We ran RPBE on Fe2Co3Pd3 in P-4m2 (on the lattice of Fe2Co3Ni3) and found that its DOS within ~0.2 eV of EF is 0.670 states/eV per atom, its electron spin polarization in an energy window around EF is -50.14 % and its largest local spin magnetic moment μ_spin is 2.924 Bohr magnetons. When simple cubic elemental tin is calculated with r2SCAN+D3(BJ), the DOS within ~0.2 eV of EF is 0.526 states/eV per atom and the average electron speed at the Fermi level is 13.61 10⁵ m/s. When MnFeCo2Ni4 in P-4m2 (on the lattice of MnFeNi4Pt2) is calculated with DFT-PBE, the DOS within ~0.2 eV of EF is 0.961 states/eV per atom, the electron spin polarization in an energy window around EF is -56.43 % and the largest local spin magnetic moment μ_spin is 3.366 Bohr magnetons. When LiLa2ZnIn2 in P-6m2 is calculated with DFT-PBE, the DOS within ~0.2 eV of EF is 1.121 states/eV per atom.